InCdBi in Pnma
functional: MACE-MPA-0 (machine-learned potential)
bulk modulus: 34 GPa

Pb7Si2C3 in Cm
functional: DFT (PBEsol)
computed band gap: 0.00 eV

YLuN2 in P-3m1, at 4 GPa
functional: DFT (PBEsol)
remark: doubtful
extinction coefficient at 589 nm: 1.101

Tl1 Zr5 in Cmmm, #65
functional: r2SCAN meta-GGA
density of states within about 0.2 eV of the Fermi level: 1.110 states/eV per atom

Co1 Fe1 Hf1 Si1 in P4222, #93
functional: DFT (PBEsol)
volume: 12.7 Å³/atom

ScFeC2 in Amm2, -0.8% biaxial strain in the (001) plane
functional: DFT-LDA
mean in-plane stress, positive in tension: -2.458 GPa

Ag3 Al3 Ti2 in Pmmm, #47, lattice parameters set to Ti2Zn3Al3 values
functional: DFT (PBEsol)
computed band gap: 0.00 eV

CaCe3Se4 in Cmmm
functional: HSE06 hybrid DFT
computed band gap: 0.00 eV

Ag1 Ga2 Ta1 in P4/mmm, #123, lattice parameters set to TaCuGa2 values
functional: r2SCAN meta-GGA
bulk modulus: 228 GPa

Co2 Ni3 Pd1 in P2/m, #10
functional: MACE-MPA-0 (machine-learned potential)
shear modulus (Hill average): 96.99 GPa
Young's modulus (Hill average): 250.6 GPa
Poisson's ratio (Hill average): 0.292
longitudinal speed of sound in a polycrystal: 5.936 km/s
transverse speed of sound in a polycrystal: 3.217 km/s
elastic Debye temperature: 469.1 K

Hg1 S1 Se1 Zn1 in P3m1, #156, lattice parameters set to CdHgSSe values
functional: HSE06 hybrid DFT
computed smallest direct gap: 0.900 eV

Al1 Sc6 Zn5 in Cmmm, #65
functional: N12
volume: 18.4 Å³/atom

B2 Ba1 Ga2 O7 in Cmcm, #63
functional: SevenNet-l3i5 (machine-learned potential)
formation energy: -2.36 eV/atom

Pd3 Sn1 in Fm-3m, #225
functional: DFT-LDA
remark: doubtful: the cell is unstable against strain in DFT
elastic constant C11: 181.3 GPa
elastic constant C12: 200.1 GPa
elastic constant C44: 97.70 GPa

Au1 Bi4 Fe1 in P2/m, #10
functional: optB88-vdW
density of states within about 0.2 eV of the Fermi level: 0.554 states/eV per atom
spin polarisation near the Fermi level: -8.46 %
largest spin moment on one atom: 1.674 μB

Sn6Ge5Pb in P3m1
functional: HSE06 hybrid DFT
computed band gap: 0.00 eV